{"compound": "Y2ScMg3", "space_group": "P4/mmm", "method": "DFT-r2SCAN", "nearest neighbours (Sc–Mg) [Å]": 3.15, "nearest neighbours (Y–Mg) [Å]": 3.29}
{"compound": "YPd4P2", "space_group": "Cmmm", "method": "DFT-r2SCAN", "nearest neighbours (P–P) [Å]": 2.22, "nearest neighbours (Pd–P) [Å]": 2.36, "nearest neighbours (Y–Pd) [Å]": 3.03}
{"compound": "AgPdO3", "space_group": "Cmmm", "method": "DFT-r2SCAN", "nearest neighbours (Pd–O) [Å]": 2.01, "nearest neighbours (Ag–O) [Å]": 2.03}
{"compound": "Li4Mg2HgTl", "space_group": "P-4m2", "method": "DFT-r2SCAN", "nearest neighbours (Li–Mg) [Å]": 2.88, "nearest neighbours (Mg–Hg) [Å]": 2.88, "nearest neighbours (Li–Li) [Å]": 2.89, "nearest neighbours (Li–Tl) [Å]": 2.92}